Simulation summary

r²SCAN+rVV10 run on YCl3·6H2O in P2/c finished: electron mass (at 14° from a) = 0.47 m_e, electron mass (along b) = 0.48 m_e, electron mass (at 14° from the normal to the ab plane) = 0.58 m_e
hybrid DFT (HSE06) run on Ba2GaNpO6 in Fm-3m finished: calculated least direct gap = 2.86 eV
r²SCAN+U+rVV10 shifted to the HSE06 gap run on CsCo2SbBr8 in R-3 finished: refractive index at 589 nm (across c) = 2.17, refractive index at 589 nm (along c) = 2.20
r²SCAN+U run on chromium zirconium fluoride CrZrF6 in I4/mmm finished: volume = 17.4 Å³/atom
hybrid DFT (HSE06) run on C14H10CdN2O5 in P2/c finished: calculated least direct gap = 2.99 eV, calculated band gap with spin-orbit coupling = 2.86 eV
r²SCAN+U run on CoSrGe2O6 in C2/c finished: bulk over shear modulus = 2.13, longitudinal sound speed = 5.90 km/s, transverse sound speed = 3.17 km/s, mean sound speed = 3.54 km/s, Debye temperature = 453 K, minimum lattice thermal conductivity = 1.3 W/(m K)
r²SCAN+rVV10 run on barium bismuth oxide Ba4Bi2O in I4/mmm finished: field gradient Vzz (Bi) = -9.70 ×10²¹ V/m², field gradient's asymmetry (Bi) = 0.00, quadrupole coupling size (Bi) = 99.0 MHz, highest NQR line (Bi) = 16.5 MHz, field gradient Vzz (O) = 4.96 ×10²¹ V/m², field gradient's asymmetry (O) = 0.00
hybrid DFT (HSE06) run on BiFeO4 in Cmmm finished: sizes of the largest moments within atomic spheres (Fe) = 4.05 μB
DFT (r2SCAN) run on intermetallic Ti5GaAl2 in I4/mmm finished: interband ε2 (3 eV) = 15, interband ε2 (5 eV) = 8.8
DFT (r2SCAN) run on Nb2VC2 in C2/m finished: field gradient Vzz (V) = -8.14 ×10²¹ V/m², field gradient's asymmetry (V) = 0.46, quadrupole coupling size (V) = 10.2 MHz, highest NQR line (V) = 2.14 MHz
DFT (r2SCAN) run on Li2Sc2NiPdPb2 in P-4m2 finished: distance to the next valence band = 0.00 eV
r²SCAN shifted to the HSE06 gap run on cesium potassium chromium hydride Cs2KCrH6 in Fm-3m finished: onset of direct absorption at 10 per μm = 5.68 eV, direct absorption at 589 nm = 0.00 per μm, efficiency of an ideal solar cell 0.5 μm thick by direct absorption = 0.0 %